{"formula": "Na₃NiSn₃O₈", "sg": "R3̄m, rhombohedral", "xc": "HSE06", "maximum absolute local magnetic moment on Ni (atomic-sphere integration) [Bohr magnetons]": 1.71}
{"formula": "Pd₄Pt₄Zn", "sg": "I4/mmm, tetragonal", "xc": "r2SCAN", "CIELAB lightness L*": 87, "CIELAB a*": 1, "CIE b*": 5, "chroma in the CIE L*a*b* colour space": 5}
{"formula": "Ca₃Pd₆Bi₅", "sg": "Immm, orthorhombic", "xc": "r2SCAN", "DOS(EF) (with SOC) [per eV per atom]": 0.43}
{"formula": "C14H32MgN10O16", "sg": "P-1", "xc": "r²SCAN+rVV10", "density-of-states mass of conduction electrons [mₑ]": 18, "Nc at 300 K [cm^-3]": 2e+21, "energy separation to the next conduction band [eV]": 0.15, "hole density-of-states effective mass [mₑ]": 23, "effective density of states for holes at T = 300 K [cm^-3]": 2.8e+21, "energy spacing of the two uppermost valence bands [eV]": 0.00}
{"formula": "BiCr₂TaO₈", "sg": "Cmmm, orthorhombic", "xc": "r²SCAN+U", "mean Bader charge on bismuth atoms [e]": 2.60, "mean Bader charge on chromium atoms [e]": 1.95, "mean Bader charge on tantalum atoms [e]": 3.06, "mean Bader charge on oxygen atoms [e]": -1.19}
{"formula": "La₂PtZn₄Ge₃", "sg": "P4̄m2, tetragonal", "xc": "r2SCAN", "average Bader volume per La atom [Å3]": 22.2, "average Bader volume per Pt atom [Å3]": 24.0, "average Bader volume per Zn atom [Å3]": 14.9, "average Bader volume per Ge atom [Å3]": 22.0}
{"formula": "Cs3LiV2Cl9", "sg": "C2/m", "xc": "r²SCAN+U+rVV10", "density-of-states mass of conduction electrons [mₑ]": 9.4, "Nc at 300 K [cm^-3]": 7.2e+20, "energy separation to the next conduction band of the same spin [eV]": 1.96, "hole mass [mₑ]": 10, "hole density-of-states effective mass [mₑ]": 7.3, "effective density of states for holes at T = 300 K [cm^-3]": 4.9e+20}
{"formula": "Ge₂P₂S₆", "sg": "P2₁/c, monoclinic", "xc": "r2SCAN", "effective mass of conduction electrons along a direction inclined 7° to the reciprocal lattice vector a* [mₑ]": 0.39, "electron mass 7° off the c-axis [mₑ]": 2.0, "electron effective mass along the b axis [mₑ]": 2.5}
{"formula": "YFeNiSi₂", "sg": "I4̄m2, tetragonal", "xc": "r2SCAN", "B0 [GPa]": 128}
{"formula": "Ti2NbZnN", "sg": "P4/mmm", "xc": "r2SCAN", "EFG Vzz (Ti) [×10²¹ V/m²]": -9.26, "quadrupole asymmetry parameter for titanium": 0.51, "magnitude of CQ(Ti) [MHz]": 55.3, "highest ν_NQR(Ti) [MHz]": 11.5, "EFG Vzz (Nb) [×10²¹ V/m²]": -12.5, "quadrupole asymmetry parameter for niobium": 0.00}
{"formula": "CdTe (cadmium(II) telluride)", "sg": "P6₄22, hexagonal", "xc": "r²SCAN+rVV10", "average Bader volume per Cd atom [Å3]": 22.7, "average Bader volume per Te atom [Å3]": 38.9}
{"formula": "Tl₂MnCrF₆", "sg": "I4/mmm, tetragonal", "xc": "r²SCAN+U", "density-of-states mass of conduction electrons [mₑ]": 0.49, "Nc at 300 K [cm^-3]": 8.5e+18, "energy separation to the next conduction band of the same spin [eV]": 0.52, "hole mass [mₑ]": 9.4, "hole density-of-states effective mass [mₑ]": 15, "effective density of states for holes at T = 300 K [cm^-3]": 1.4e+21}